DFT results

We ran DFT-HSE06 on Rb2BiNpTe4 (P2/m) and found that its calculated energy gap is 1.7 eV.
When Na3Ba2PaS6 (No. 12) is calculated with r2SCAN+rVV10, the VB1–VB2 splitting is 0.13 eV.
We ran DFT-r2SCAN on MgIn4SnS8 (No. 160) and found that its mean atomic volume is 24 A^3/atom.
We ran DFT-r2SCAN on YVRu2 (No. 123) and found that its interband ε2 at 3 eV is 25 and its interband ε2 at 5 eV is 11.
We ran r2SCAN+rVV10 on KAl2Br8 (No. 2) and found that its m*_DOS (electrons) is 14 mₑ, its effective density of states for electrons at T = 300 K is 1.3e+21 per cm³, its CB1–CB2 separation within the CBM spin channel is 3.95 eV, its mh is 11 mₑ, its in-plane hole effective mass is 12 mₑ and its valence-band density-of-states effective mass is 9.8 mₑ.
We ran r2SCAN+U shifted to the HSE06 gap on Ba2NiUO6 (Fm-3m) and found that its direct absorption onset at α = 10 μm⁻¹ is 4.72 eV, its α_dir(589 nm) is 0.00 per μm and its photovoltaic efficiency limit of a 0.5 μm film from direct optical transitions is 0.0 %.
When Ba4Rh3NbO12 (No. 166) is calculated with DFT-r2SCAN, the interband ε2 at 0.5 eV is 2.9, the interband ε2 at 0.75 eV is 10, the interband ε2 at 1 eV is 8.8, the interband ε2 at 1.25 eV is 2.4, the interband ε2 at 1.5 eV is 0.99 and the interband ε2 at 2 eV is 0.38.
We ran r2SCAN+rVV10 on NaAgPb2Br6 (R3) and found that its hole effective mass in the ab plane is 11 mₑ and its hole effective mass along the c axis is 7.0 mₑ.
We ran DFT-r2SCAN on Mg12Zn6Ga (R-3) and found that its ΔHf is 0.0 eV per atom.
We ran DFT-r2SCAN on YScPt6 (P4/mmm) and found that its plasma energy is 4.49 eV, its RMS Fermi velocity is 4.06 ×10⁵ m/s, its ρλ is 11.2 ×10⁻¹⁶ Ω m², its ωp,min is 4.05 eV, its max. plasma freq. is 4.69 eV and its resistivity–mean free path product along the best axis is 10.5 ×10⁻¹⁶ Ω m².
We ran DFT-r2SCAN on HfNiZn2 (No. 63) and found that its interband ε2 at 0.5 eV is 76, its interband ε2 at 0.75 eV is 48, its interband ε2 at 1 eV is 31, its interband ε2 at 1.25 eV is 24, its interband ε2 at 1.5 eV is 22 and its interband ε2 at 2 eV is 20.
We ran DFT-r2SCAN on Sc2ZrNi3Al3 (No. 38) and found that its shear modulus of elasticity is 54.7 GPa, its Young's modulus is 144 GPa, its transverse contraction ratio is 0.31, its density is 5.14 g/cm3, its K is 127 GPa and its universal anisotropy factor AU is 1.6.
When Pt5SnSi (P4/mmm) is calculated with DFT-r2SCAN, the Pt 5d contribution to N(EF) in states per eV per Pt atom is 0.14, the Sn 5s contribution to N(EF) in states per eV per Sn atom is 0.034, the Sn 5p contribution to N(EF) in states per eV per Sn atom is 0.13 and the Si 3p contribution to N(EF) in states per eV per Si atom is 0.036.
When Cs2MoI4Cl2 (No. 2) is calculated with r2SCAN+U+rVV10, the closest Mo–Cl contact distance is 2.46 Å, the closest Mo–I contact distance is 2.84 Å and the closest Cs–Cl contact distance is 3.40 Å.
We ran DFT-r2SCAN on beta-Pt2Si and found that its shear modulus of elasticity is 30.5 GPa, its Young's modulus is 87.5 GPa, its transverse contraction ratio is 0.43, its density is 15.9 g/cm3, its K is 216 GPa and its universal anisotropy factor AU is 13. Experiment gives Pt2Si (P-62m) a density of 16.271 g/cm³ (β, Fe2P type, X-ray density).
When HfCuAu (I4mm) is calculated with DFT-r2SCAN, the total spin magnetic moment with spin-orbit coupling is 0.28 μB per formula unit.